Calculated properties

1. 4H-SiC (P63mc), Cl on C's site next to Ti on Si's site, 4H polytype, charge -1, spin 1, on the quasi-cubic site of C and the quasi-cubic site of Si, about Cs symmetry, nucleus: Si with 4 C at 1.81 to 1.91 Å, 3.17 Å from the atom with the most spin, mean of 4 alike: DD-PBE0 on HSE06 geometries net spin on the atom (in its Voronoi cell) 0.015 electrons
2. GaAs, point defect Ti(i), charge +1, spin 3/2, about Td symmetry, nucleus: Ga with 4 As at 2.45 to 2.46 Å, 4.71 Å from the atom with the most spin, mean of 12 alike: PBEsol on HSE06 geometries net spin on the atom (in its Voronoi cell) 0.010 electrons
3. ferroelectric orthorhombic HfO2, nearest-neighbor F(O)–N(O) pair, charge -1, spin 1/2, on the O site with 3 Hf at a mean 2.10 Å and the O site with 4 Hf at a mean 2.18 Å, about C1 symmetry, nucleus: Hf with 6 O at 2.07 to 2.42 Å and 1 F at 2.15 Å, with the most spin: r2SCAN on HSE06 geometries (remark: this charge is never the stable one; the electron may be partly the host's own) net spin on the atom (in its Voronoi cell) 0.256 electrons
4. Si, nearest-neighbor Ge(Si)–Se(Si) pair, charge +1, spin 1/2, about C3v symmetry, nucleus: Si with 3 Si at 2.34 to 2.35 Å and 1 Se at 2.51 Å, 4.21 Å from the atom with the most spin, mean of 3 alike: r2SCAN on HSE06 geometries (remark: probably depends on the cell's size) net spin on the atom (in its Voronoi cell) 0.105 electrons
5. zinc-blende GaP (F-43m), Nb on Ga's site, charge +1, spin 1/2, about D2d symmetry, nucleus: P with 3 Ga at 2.39 to 2.41 Å and 1 Nb at 2.42 Å, 2.42 Å from the atom with the most spin, mean of 4 alike: PBEsol on HSE06 geometries net spin on the atom (in its Voronoi cell) 0.018 electrons
6. wurtzite ZnO (P63mc), Cu on Zn's site next to S on O's site, charge 0, spin 1/2, about Cs symmetry, nucleus: Cu with 3 O at 1.91 to 2.12 Å and 1 S at 2.22 Å, part of the defect and with the most spin: DD-PBE0 on HSE06 geometries net spin on the atom (in its Voronoi cell) 0.691 electrons
7. zircon-type HfSiO4, point defect Cu(Hf), charge -1, spin 1, about C2v symmetry, nucleus: Cu with 6 O at 1.99 to 2.18 Å, part of the defect and with the most spin: r2SCAN on HSE06 geometries net spin on the atom (in its Voronoi cell) 1.034 electrons
8. hexagonal La2O3, nearest-neighbor N(O)–H(i) pair, charge -1, spin 1/2, on the O site with 6 La at a mean 2.73 Å, about C3v symmetry, nucleus: La with 7 O at 2.33 to 2.75 Å, 5.87 Å from the atom with the most spin, mean of 3 alike: hybrid DFT (HSE06) (remark: this charge is never the stable one) net spin on the atom (in its Voronoi cell) 0.004 electrons, net d spin on the atom (in its PAW sphere) 0.002 electrons, net f spin on the atom (in its PAW sphere) 0.001 electrons
9. rutile SnO2, nearest-neighbor Ga(Sn)–Zn(Sn) pair, charge -2, spin 1/2, about Cs symmetry, nucleus: Sn with 6 O at 2.01 to 2.09 Å, 4.74 Å from the atom with the most spin: DD-PBE0 on HSE06 geometries net spin on the atom (in its Voronoi cell) -0.001 electrons
10. α-Al2O3 (R-3c), Y on Al's site next to interstitial O, charge +1, spin 1/2, about C1 symmetry, nucleus: Y with 10 O at 2.02 to 3.05 Å, part of the defect, 2.45 Å from the atom with the most spin: DD-PBE0 on HSE06 geometries net spin on the atom (in its Voronoi cell) -0.006 electrons
11. Ge, nearest-neighbor C(Ge)–S(Ge) pair, at the measured lattice, charge +1, spin 1/2, about C3v symmetry, nucleus: Ge with 1 C at 2.00 Å and 3 Ge at 2.46 to 2.50 Å, 2.0 Å from the atom with the most spin, mean of 3 alike: PBEsol on HSE06 geometries net spin on the atom (in its Voronoi cell) 0.004 electrons
12. monoclinic ZrO2 (P21/c), F on O's site next to Sc on Zr's site, charge +1, spin 1/2, on the O site with 3 Zr at a mean 2.09 Å, about C1 symmetry, nucleus: F with 2 Zr at 2.18 to 2.29 Å and 1 Sc at 2.19 Å, part of the defect, 2.79 Å from the atom with the most spin: r2SCAN on HSE06 geometries net spin on the atom (in its Voronoi cell) 0.007 electrons
13. GaN, nearest-neighbor Mn(Ga)–P(N) pair, charge +1, spin 3/2, about Cs symmetry, nucleus: Ga with 4 N at 1.92 to 1.98 Å, 2.89 Å from the atom with the most spin, mean of 2 alike: hybrid DFT (HSE06) net spin on the atom (in its Voronoi cell) 0.005 electrons, net s spin on the atom (in its PAW sphere) 0.002 electrons, net p spin on the atom (in its PAW sphere) 0.002 electrons, net d spin on the atom (in its PAW sphere) 0.002 electrons
14. alpha-quartz SiO2 (P3221), S on O's site next to S on O's site, charge +1, spin 1/2, about C2 symmetry, nucleus: Si with 3 O at 1.59 to 1.60 Å and 1 S at 2.15 Å, 2.15 Å from the atom with the most spin, mean of 2 alike: DD-PBE0 on HSE06 geometries net spin on the atom (in its Voronoi cell) 0.013 electrons
15. ordered Hf0.5Zr0.5O2 (Pc, No. 7), nearest-neighbor Al(Zr)–Ti(Hf) pair, polar orthorhombic phase, Hf and Zr in alternate (001) planes, charge -2, spin 1/2, about C1 symmetry, nucleus: Ti with 6 O at 2.02 to 2.20 Å, part of the defect and with the most spin: r2SCAN on HSE06 geometries net spin on the atom (in its Voronoi cell) 0.867 electrons
16. sinoite (Si2N2O), nearest-neighbor F(O)–N(O) pair, charge +1, spin 1/2, about Cs symmetry, nucleus: Si with 3 N at 1.68 Å and 1 F at 1.78 Å, 3.17 Å from the atom with the most spin, mean of 2 alike: r2SCAN on HSE06 geometries net spin on the atom (in its Voronoi cell) 0.001 electrons